Calculated properties

Q: What does HSE06 give for the Mg–vacancy complex (Mg_In–V_O) in cubic indium sesquioxide (charge +2, spin 1/2, on the In site with 6 O at a mean 2.19 Å, about C1 symmetry, nucleus: In with 6 O at 2.12 to 2.36 Å, 4.62 Å from the atom with the most spin) (remark: the isotropic part lacks core polarization)?
A: The isotropic hyperfine coupling constant a_iso for ¹¹⁵In is -117 MHz and the axial component of the ¹¹⁵In hyperfine tensor, (A∥ − a_iso)/2 is 3.22 MHz.